Simulation summary

Ca6Pd5 (No. 12) by r2SCAN => magnetic moment 0.0 μB/atom
Rb2K3AuAs2 (P63/mmc) by r2SCAN => magnetic moment 0.0 μB/atom
Rb2PbO2 (No. 2) by r2SCAN => magnetic moment 0.0 μB/atom
K2Cd(SeO4)2·2H2O (No. 2) by r2SCAN => magnetic moment 0.0 μB/atom